Simulation summary

[r²SCAN] amorphous In-Ga-Zn oxide (In:Ga:Zn = 4:1:1), O atom (bonded to 4 In; 3.26 Å from the defect) at interstitial H (charge -1; as H on metal; nearest metals In at 1.8 Å, Zn at 2.0 Å, In at 2.6 Å, Ga at 3.0 Å and Ga at 3.2 Å) (remark: such values missed their lab check; a learned potential made the glass; usually not the lowest form at this charge; the sign means little, as η is near 1): nuclear quadrupole coupling constant C_Q of ¹⁷O = 1.92 MHz, ηQ = 0.97